r2SCAN+rVV10 gives Mg3SeTe2 (space group Cc) a 1D u_rms(Mg) at 0 K of 0.063 Å, a 1D u_rms(Te) at 0 K of 0.044 Å and a 1D u_rms(Se) at 0 K of 0.047 Å. DFT-r2SCAN gives a neutral Cr vacancy in CuInCr4Se8 (space group F-43m) (Cr-rich) an unrelaxed defect formation energy of 3.89 eV.